Computed values

r²SCAN+rVV10 run on Ba2AsS3Br [Pnma] finished: S 3p-band center vs. VBM (occupied states) = -1.76 eV, occupation n_4p per Br atom = 5.8, Br 4p-band center vs. VBM (occupied states) = -2.45 eV
r²SCAN+rVV10 run on Ga2TeSe2 [Cc] finished: Te 5p-band center vs. VBM (occupied states) = -2.38 eV, occupation n_4p per Se atom = 4.4, Se 4p-band center vs. VBM (occupied states) = -3.78 eV